DFT results

## solid Se2Cl2, molecular crystal, space group P21/c, 4 formula units per primitive cell
r²SCAN+rVV10//rev-vdW-DF2 results
remark: the same calculation in rev-vdW-DF2 missed its lab check on differences between like compounds; melting and decomposition are ignored; the crystal's bond lengths may be wrong, to judge by measurements
base-10 logarithm of the vapor pressure in Pa at -25 °C: 0.7
base-10 logarithm of the vapor pressure in Pa at 25 °C: 3.0
base-10 logarithm of the vapor pressure in Pa at 75 °C: 4.7
temperature giving 1 Torr saturation vapor pressure over the solid: 276 K

## solid Fe(C8H10O4)(CO)3 (C8H10O4 has SMILES C=C(C(=C)C(=O)OC)C(=O)OC), molecular crystal, space group P21/c, 4 formula units per primitive cell
r²SCAN-D4//rev-vdW-DF2 results
remark: the same calculation in rev-vdW-DF2 missed its lab check on differences between like compounds; melting and decomposition are ignored; this method overstates metal-organics' vapor pressures, on average over tenfold
base-10 logarithm of the vapor pressure in Pa at 25 °C: -0.3
base-10 logarithm of the vapor pressure in Pa at 50 °C: 1.0
base-10 logarithm of the vapor pressure in Pa at 100 °C: 3.2
base-10 logarithm of the vapor pressure in Pa at 150 °C: 4.9
temperature giving 1 Torr saturation vapor pressure over the solid: 346 K

## solid Sr(C5Me5)2(thf)2, crystalline molecular solid, C2/c symmetry, primitive-cell Z = 4
r²SCAN+rVV10//rev-vdW-DF2 results
remark: the same calculation in rev-vdW-DF2 missed its lab check on differences between like compounds; melting and decomposition are ignored
base-10 logarithm of the vapor pressure in Pa at 25 °C: -13.3
base-10 logarithm of the vapor pressure in Pa at 225 °C: -0.5
base-10 logarithm of the vapor pressure in Pa at 275 °C: 1.3
base-10 logarithm of the vapor pressure in Pa at 325 °C: 2.7
temperature giving 1 Torr saturation vapor pressure over the solid: 577 K

## solid Ti(C9H27Si4)(NMe2)3 (C9H27Si4 has SMILES C[Si](C)(C)[Si-]([Si](C)(C)C)[Si](C)(C)C), molecular solid in R3c, primitive cell of 2 formula units, assumed to pack like the corresponding hafnium compound
rev-vdW-DF2 results
remark: this method missed its lab check on differences between like compounds; melting and decomposition are ignored; this method overstates metal-organics' vapor pressures, on average over tenfold; this functional's sublimation energies depend on the pseudopotentials
base-10 logarithm of the vapor pressure in Pa at 25 °C: -6.1
base-10 logarithm of the vapor pressure in Pa at 150 °C: 0.8
base-10 logarithm of the vapor pressure in Pa at 200 °C: 2.5
base-10 logarithm of the vapor pressure in Pa at 250 °C: 3.9
temperature giving 1 Torr saturation vapor pressure over the solid: 461 K

## solid Cr(tmeda)(BH4)2, crystalline molecular solid, C2/c symmetry, primitive-cell Z = 2
PBE0-D4//rev-vdW-DF2 results
remark: the same calculation in rev-vdW-DF2 missed its lab check on differences between like compounds; melting and decomposition are ignored; this method overstates metal-organics' vapor pressures, on average over tenfold
base-10 logarithm of the vapor pressure in Pa at 25 °C: -9.1
base-10 logarithm of the vapor pressure in Pa at 250 °C: 1.5
base-10 logarithm of the vapor pressure in Pa at 300 °C: 2.8
base-10 logarithm of the vapor pressure in Pa at 350 °C: 3.8
temperature giving 1 Torr saturation vapor pressure over the solid: 546 K

## solid Zr(C7H7)(C5H4Me) (C7H7 has SMILES C1=CC=C[CH-]C=C1), crystalline molecular solid, P21/c symmetry, primitive-cell Z = 4
PBE0-D4//rev-vdW-DF2 results
remark: the same calculation in rev-vdW-DF2 missed its lab check on differences between like compounds; melting and decomposition are ignored; this method overstates metal-organics' vapor pressures, on average over tenfold; a very soft mode may overstate the entropy and pressure
base-10 logarithm of the vapor pressure in Pa at 50 °C: 2.1
base-10 logarithm of the vapor pressure in Pa at 100 °C: 3.9
base-10 logarithm of the vapor pressure in Pa at 150 °C: 5.3

## solid Fe(C6H6O)(CO)3 (C6H6O has SMILES C=c1ccoc1=C), crystalline molecular solid, P2/c symmetry, primitive-cell Z = 4
r²SCAN-D4//rev-vdW-DF2 results
remark: the same calculation in rev-vdW-DF2 missed its lab check on differences between like compounds; melting and decomposition are ignored; this method overstates metal-organics' vapor pressures, on average over tenfold
base-10 logarithm of the vapor pressure in Pa at -25 °C: 0.7
base-10 logarithm of the vapor pressure in Pa at 25 °C: 3.2
base-10 logarithm of the vapor pressure in Pa at 75 °C: 5.0
temperature giving 1 Torr saturation vapor pressure over the solid: 275 K

## solid V(C11H21Si2)2 (C11H21Si2 has SMILES C[Si](C)(C)c1cc[c-]([Si](C)(C)C)c1), crystalline molecular solid, C2/c symmetry, primitive-cell Z = 2
r²SCAN-D4//rev-vdW-DF2 results
remark: the same calculation in rev-vdW-DF2 missed its lab check on differences between like compounds; melting and decomposition are ignored; this method overstates metal-organics' vapor pressures, on average over tenfold
base-10 logarithm of the vapor pressure in Pa at 25 °C: -1.2
base-10 logarithm of the vapor pressure in Pa at 100 °C: 2.7
base-10 logarithm of the vapor pressure in Pa at 150 °C: 4.5
base-10 logarithm of the vapor pressure in Pa at 200 °C: 6.0
temperature giving 1 Torr saturation vapor pressure over the solid: 360 K